Computed values

Crystal; Symmetry; Method; Result
Al; Fm-3m; PBE+SOC; "density of states within about 0.2 eV of the Fermi level 0.400 states/eV per atom; mean Fermi velocity 15.03 10⁵ m/s"
Mg3SeTe2; P3m1, trigonal; DFT (PBE); "elastic constant C13 24.09 GPa; elastic constant C33 63.15 GPa; elastic constant C44 11.45 GPa; Poisson's ratio (Hill average) 0.337; longitudinal speed of sound in a polycrystal 3.924 km/s; transverse speed of sound in a polycrystal 1.947 km/s"
Co5Ni3SiGe3; P3m1; DFT-LDA; theoretical band gap 0.00 eV
TlCu4Se3; P4/mmm, tetragonal; r2SCAN+rVV10; theoretical band gap 0.00 eV